DFT results

B3LYP-D4/C-PCM gives the second intermediate in the aqueous cleavage of the Si-P bond of SiH2(OH)-PH2 (a cluster model of phosphorus-doped silicon) by water (helped by NH3) (3 further explicit waters, etchant at 1 mol/L, associative path; at this point: with the bond broken and a new group on the center) a length of the Si–P bond to the leaving group of 4.104 Å.
ωB97X-D3(BJ) predicts that the gas-phase protolysis SiH(N(CH3)2)3 + PH3 → CH3N(CH3)Si(N(CH3)2)(PH2)N(CH3)CH3 + H2 has a Si-P distance (new bond, first product) of 2.26 Å, a MBO of the newly formed Si–P bond in product 1 of 1.07, a Hirshfeld atomic charge of silicon in product 1 of 0.39 e, a distance between the two newly bonded H atoms in the second product of 0.76 Å and an order of the new H–H bond in the second reaction product from Mayer analysis of 1.00.